Simulation summary

According to PET-MAD-S 1.6 (machine-learned potential), the (100) surface of Ti2TaAl9 in C2/m (6.8 Å film) has a surface energy per unit area of 1.67 J/m².
At the r2SCAN+SOC level, a neutral carbon-site vacancy (VC) in Pt2CaB2C in I4/mmm (30-atom cell, chemical potentials of the pure elements) (remark: doubtful: it includes the strain energy of another functional's geometry) shows a formation enthalpy of 1.01 eV.
According to r2SCAN, the (101) surface of Sc8InS4 in I4/m (10.3 Å film) has a theoretical band gap of 0.00 eV.
According to HSE06, the Sn2Si3C4Ge (010) surface in Imm2 (film 6.9 angstroms in thickness) (remark: doubtful: it includes the strain energy of another functional's geometry) has a surface energy per unit area of 1.34 J/m².
At the optB86b-vdW level, Zr4Ti2NbN7 (zirconium titanium niobium nitride) in R-3m shows an electronic density of states near the Fermi level (within about 0.4 eV) of 0.397 states/eV per atom.
At the PBEsol+U+SOC level, the (0001) surface of PuCl3 in P63/m (8.3 Å film) shows a theoretical band gap of 3.09 eV.
According to HSE06, neutral rhodium on the magnesium site (RhMg) in intermetallic MgRh2Zn in P4/mmm (32-atom cell, chemical potentials of the pure elements) (remark: doubtful: it includes the strain energy of another functional's geometry) has a formation enthalpy of 1.98 eV.
According to rVV10, a 2D sheet of ThSe2Cl2 in C2/m (layer count 1) has an electron affinity (EA) of 4.30 eV.
According to PBEsol, the intermetallic Cr5Fe3 (010) surface in Cmmm (film 9.9 angstroms in thickness) (remark: doubtful) has a surface energy per unit area of 3.31 J/m².
According to v2-sregTM, the (010) surface of AuGaSe2 (gold gallium selenide) in Pna2_1 (film 12.8 angstroms in thickness) has a VBM depth below vacuum of 5.73 eV.
According to HSEsol, intermetallic Sr4Ca3Zn2 in C2/m has an electronic density of states near the Fermi level (within about 0.2 eV) of 0.917 states/eV per atom.
According to LDA, Ba2CuAuO4 (barium copper gold oxide) in P4/mmm has an electronic density of states near the Fermi level (within about 0.4 eV) of 0.762 states/eV per atom.
According to LDA, a (0001)-oriented slab of HfSi2 (hafnium silicide) (around 11 Å in thickness) has an E_vac − E_F of 3.97 eV.
According to HSE06, Bi substituting for Te in a sheet of Ga2S2Te (1 in 12) (remark: doubtful: it includes the strain energy of another functional's geometry) has a substitutional energy of 0.09 eV.
According to HSE06, RbNaPtAs2 in C2/c has a theoretical widest gap in the density of states around E_F of 1.097 eV and a theoretical energy separation between the highest filled and lowest empty states of 1.097 eV.
At the r2SCAN level, neutral germanium on the titanium site (Ge_Ti) (next to 4 Ge and 1 Si) in V2Ti2GeSi in P4mm (24-atom simulation cell) shows an electronic density of states near the Fermi level (within about 0.4 eV) of 0.608 states/eV per atom.